DFT results

r²SCAN run on zinc-blende InSb, rhodium replacing indium, 1 in 16 (remark: doubtful) finished: total spin magnetic moment of the cell = 1.753 Bohr magnetons, largest local spin magnetic moment μ_spin = 0.745 Bohr magnetons
DFT-LDA run on InAl₂ (space group #164), (112̄0) surface, 4.5 Å film finished: specific surface energy = 0.8 J/m2
HSE run on SrCa2Au3 (space group P4/mmm), (101) surface, 3.4 Å film finished: D(E) averaged from about 0.2 eV below to about 0.2 eV above EF = 0.546 states/eV per atom
sX-LDA run on Pb3SSeTe (space group P21/m), (110) surface, 7.7 Å film finished: computed band-gap energy = 1.5 eV